Formula & Symmetry & Case & Method & Remark & Calculated band gap [eV] & observed \\
\hline
NbCoSe₂ & P4̄m2, no. 115 & (001) biaxial strain, ε_∥ = +3.6%, ε_⊥ = 0 & rVV10+SOC & - & 0.00 & - \\
Ta₂SiC & P6₃/mmc, no. 194 & - & v2-sregTM & - & 0.00 & - \\
orthorhombic AgInS₂ & - & - & RS-DDH & - & 1.46 & band gap 1.96 eV (orthorhombic, single crystal) \\
Cd₄OS₃ & Pmn2₁, no. 31 & uniaxial strain ε = +3% along [100] & HSE06 & - & 1.80 & - \\
Sn₄Ge₄SeSTe₆ & Pm, no. 6 & (001) biaxial strain, ε = -1% & r2SCAN & - & 0.34 & - \\
TiWCo₄Ag₂ & P4̄m2, no. 115 & - & HSE06 & - & 0.00 & - \\
HfMo₂VO₈ & C222, no. 21 & - & r2SCAN & not the ground state & 0.00 & - \\
Ag₂Zn₃Al₃ & R32, no. 155 & - & r2SCAN & - & 0.00 & - \\
C₂H₇N₃O₂ & P1̄, no. 2 & - & LDA & - & 3.58 & - \\
ZrSeTe & I2₁2₁2₁, no. 24 & - & HSE06 & - & 1.73 & - \\
Y5O7 & C2/m & - & HSE06 & - & 0.00 & - \\
Cu₂CoAlO₄ & P3̄m1, no. 164 & - & HSE06 & - & 2.66 & - \\
SeOH₂ & Pca2₁, no. 29 & - & RS-DDH & - & 3.93 & - \\
SrZrN₂ & I4̄2d, no. 122 & 3 GPa & HSE06 & - & 3.29 & - \\
K₂TlPO₄ & Imm2, no. 44 & (001) biaxial strain, ε = -1.5% & HSE06 & - & 5.01 & - \\
MoO3-II & P21/m & -1.5% uniaxial strain along [100] & HSE06 & - & 2.88 & unstrained MoO3 (Pnma): band gap 2.9 eV (direct) \\